HSE06 run on Os2PO5 in I41/amd finished: mean density of states in a window of roughly ±0.4 eV centred on E_F = 0.042 states/eV per atom
MS1 run on TaGaF3 in Pm-3m (remark: doubtful: a missing or small moment may come from starting with too little spin, or none) finished: mean density of states in a window of roughly ±0.4 eV centred on E_F = 1.042 states/eV per atom
r2SCAN run on Cr4Co8Sn3Si in R-3m finished: mean density of states in a window of roughly ±0.4 eV centred on E_F = 0.568 states/eV per atom, largest single-site spin moment (m_max) = 2.497 μ_B
PBEsol run on Ag2Zn5Al in Pbam, +3% biaxial strain in the (010) plane finished: mean density of states in a window of roughly ±0.4 eV centred on E_F = 0.293 states/eV per atom, mean in-plane normal stress in the tension-positive convention = 3.620 GPa